When As on Ge's site next to N on O's site in rutile GeO2 (P42/mnm) (charge +1, spin 1/2, about Cs symmetry, nucleus: Ge with 5 O at 1.85 to 1.94 Å and 1 N at 1.93 Å, 1.93 Å from the atom with the most spin) is calculated with PBEsol on HSE06 geometries, the nuclear quadrupole coupling constant CQ of ⁷³Ge is 31.3 MHz and the net spin within the atom's Voronoi cell is -0.005 electrons.